Simulation summary

Task: estimate the PBE result for the (10-10) surface of TlSe [P63/mmc] (9.0 Å film).
Answer: DOS near E_F (about ±0.2 eV) 0.543 states/eV per atom